| formula | space group | functional | result |
|---|---|---|---|
| BaPdO₃ | Pm-3m | PBEsol+DMFT | maximum long-time d-shell magnetic moment in the paramagnetic phase 0.040 μB; largest instantaneous d-shell moment m_inst 1.122 μB; QP mass enhancement 1.084 |
| ordered InP₀.₆As₀.₂Sb₀.₂ | Cm | PET-MAD-S 1.6 (machine-learned potential) | bulk elastic modulus 58 GPa |